Calculated properties

formula; space group; functional; result; expt.
Nb3LiO8; P21/c, No. 14; DFT (r2SCAN); "D_calc 4.99 g/cm3; formation energy ΔE_cp relative to the most competing phases -14 meV per atom; cohesive energy 6.50 eV/atom"; -
ordered Hg0.5Zn0.5I2; I41cd, No. 110; DFT (r2SCAN); "D_calc 5.13 g/cm3; formation energy ΔE_cp relative to the most competing phases 2 meV per atom; cohesive energy 1.69 eV/atom"; -
LiB; Fd-3m, No. 227; DFT (r2SCAN); "D_calc 2.10 g/cm3; formation energy ΔE_cp relative to the most competing phases 416 meV per atom; cohesive energy 3.71 eV/atom"; -
Ti2Sc4C5; C2/m, No. 12; DFT (r2SCAN); "D_calc 3.82 g/cm3; formation energy ΔE_cp relative to the most competing phases 66 meV per atom; cohesive energy 6.48 eV/atom; total DOS at the Fermi energy 0.11 per eV per atom"; -
Rh5Ga3O12; C2/c, No. 15; DFT (r2SCAN); "D_calc 6.92 g/cm3; formation energy ΔE_cp relative to the most competing phases 103 meV per atom; cohesive energy 4.74 eV/atom"; -
Ni7LiO8; Fm-3m, No. 225; DFT (r2SCAN); "D_calc 6.40 g/cm3; formation energy ΔE_cp relative to the most competing phases 8 meV per atom; cohesive energy 4.82 eV/atom; total DOS at the Fermi energy 0.31 per eV per atom"; -
HgBaKSbO6; F-43m, No. 216; r2SCAN+rVV10; "D_calc 7.03 g/cm3; formation energy ΔE_cp relative to the most competing phases 205 meV per atom; cohesive energy 3.85 eV/atom; total DOS at the Fermi energy 0.53 per eV per atom"; -
MgTmLiS3; Imm2, No. 44; r2SCAN+rVV10; "D_calc 4.38 g/cm3; formation energy ΔE_cp relative to the most competing phases 13 meV per atom"; -
Ta2LiB2N2; R-3m, No. 166; optB86b-vdW; "D_calc 10.09 g/cm3; formation energy ΔE_cp relative to the most competing phases 160 meV per atom; total DOS at the Fermi energy 0.29 per eV per atom"; -
Ta4CN3; Pm-3m, No. 221; DFT (r2SCAN); "D_calc 15.04 g/cm3; formation energy ΔE_cp relative to the most competing phases 284 meV per atom; cohesive energy 7.63 eV/atom; total DOS at the Fermi energy 0.39 per eV per atom"; -
AlScBiTe3; R-3m, No. 166; r2SCAN+D4; D_calc 5.52 g/cm3; -
Sn8LiRb4TeBr19; P1, No. 1; HSEsol; D_calc 4.64 g/cm3; -
ZnSc9N10; P-3m1; DFT (r2SCAN); "D_calc 4.30 g/cm3; formation energy ΔE_cp relative to the most competing phases 107 meV per atom; cohesive energy 6.14 eV/atom; total DOS at the Fermi energy 0.22 per eV per atom"; -
In5SbTe4; I4/mmm; r2SCAN+rVV10; "D_calc 6.86 g/cm3; formation energy ΔE_cp relative to the most competing phases 50 meV per atom; cohesive energy 2.95 eV/atom; total DOS at the Fermi energy 0.34 per eV per atom"; -
Ag4AsPS6; Cm; DFT (r2SCAN); "D_calc 4.65 g/cm3; formation energy ΔE_cp relative to the most competing phases 26 meV per atom; cohesive energy 3.16 eV/atom"; -
V2O5; Pnma, No. 62; r2SCAN+rVV10; "D_calc 3.49 g/cm3; formation energy ΔE_cp relative to the most competing phases 13 meV per atom; cohesive energy 5.91 eV/atom"; "V2O5 (Pmmn): cohesive energy = 5.68 eV per atom (atomization enthalpy at 298 K, from measured heats, thermochemical cycle); V2O5 (orthorhombic, Pmmn): density = 3.36 g/cm³"
IrFeCs4O6; C2, No. 5; r2SCAN+U; "D_calc 5.92 g/cm3; formation energy ΔE_cp relative to the most competing phases 103 meV per atom"; -
V3Tl5O12; C2/c, No. 15; r2SCAN+U; "D_calc 7.13 g/cm3; formation energy ΔE_cp relative to the most competing phases -7 meV per atom"; -
Ge2SiO6; P42/mnm, No. 136; DFT (r2SCAN); "D_calc 5.66 g/cm3; formation energy ΔE_cp relative to the most competing phases 62 meV per atom; cohesive energy 5.43 eV/atom"; -
Sc2CO; R-3m, No. 166; r2SCAN+rVV10; "D_calc 4.12 g/cm3; formation energy ΔE_cp relative to the most competing phases 22 meV per atom; cohesive energy 6.92 eV/atom; total DOS at the Fermi energy 0.03 per eV per atom"; -
NiV4B4; Immm, No. 71; DFT (r2SCAN); "D_calc 6.13 g/cm3; formation energy ΔE_cp relative to the most competing phases 61 meV per atom; cohesive energy 6.10 eV/atom; total DOS at the Fermi energy 0.51 per eV per atom"; -
K2Cu2(SeO3)3; P21/c; r2SCAN+U; "D_calc 4.24 g/cm3; formation energy ΔE_cp relative to the most competing phases 10 meV per atom"; -
Ta13TiC7; P3, No. 143; DFT (r2SCAN); "D_calc 14.29 g/cm3; formation energy ΔE_cp relative to the most competing phases -3 meV per atom; cohesive energy 8.39 eV/atom; total DOS at the Fermi energy 0.149 per eV per atom"; -
AlS; Imm2, No. 44; DFT (r2SCAN); "D_calc 2.09 g/cm3; formation energy ΔE_cp relative to the most competing phases 74 meV per atom; cohesive energy 4.24 eV/atom"; -